At the binary-encounter-Bethe (BEB) theory on Hartree-Fock orbitals with an ωB97M-V threshold level, gaseous Sc(NMe2)3 (name: tris(dimethylamido)scandium) (remark: not checked against measurements) shows an electron-impact total ionization cross section (TICS) at 50 eV of 25.6 Å², an electron-impact total ionization cross section (TICS) at 70 eV of 27.2 Å², an electron-impact total ionization cross section (TICS) at 100 eV of 26.6 Å², an electron-impact total ionization cross section (TICS) at 200 eV of 21.2 Å², an electron-impact total ionization cross section (TICS) at 500 eV of 12.5 Å² and an electron-impact total ionization cross section (TICS) at 1000 eV of 7.58 Å².
According to PBEsol, interstitial F next to a vacancy of Sc in Al3Sc (space group Pm-3m) (remark: not checked against measurements) has a ΔE_f relative to the most stable F site (Al-rich limit set by E_f = 0 for a native defect) of 0.00 eV, a ΔE_f relative to the most stable F site (Sc-rich limit set by E_f = 0 for a native defect) of 1.96 eV and a ΔE_f relative to the most stable F site (midpoint chemical potentials) of 0.37 eV.
According to ωB97M-V/C-PCM//B3LYP-D4, the aqueous cleavage of the Si-O bond of Si(OSiH3)2(O⁻)-OSiH3 (a cluster model of SiO2 in an alkali) by F⁻ (associative attack at 1 molar etchant, with 3 more water molecules included explicitly) (remark: this method missed its lab check; continuum solvation is poor at so high a charge) has a G(reactant complex) − G(separated reactants) at 25 °C of 20.4 kJ mol⁻¹, an activation free energy from the separated reactants to the first transition state (Si–F bond formation) at 25 °C of 60.8 kJ mol⁻¹, a free energy of the adduct intermediate relative to the isolated reactants at 25 °C of 41.2 kJ mol⁻¹ and a relative Gibbs energy of the post-reaction complex (25 °C, separated reactants as zero) of 38.4 kJ mol⁻¹.
At the r²SCAN level, an O atom (neighbours Zn at 2.02 Å (which has 3 O), Zn at 2.11 Å (4 O), In at 2.20 Å (5 O), In at 2.22 Å (5 O); 3.0 Å from the defect) at an O vacancy holding one H (charge +1; as H on metal; the missing O was bonded to 4 Zn; nearest metals Zn at 1.9 Å, Zn at 2.0 Å, Zn at 2.2 Å, Zn at 2.3 Å and Zn at 2.7 Å) in amorphous InZnO_x (In/Zn = 1/5) (remark: such values missed their lab check; a learned potential made the glass) shows a ¹⁷O quadrupolar coupling constant C_Q of 2.78 MHz and an asymmetry parameter η of the electric field gradient tensor of 0.49.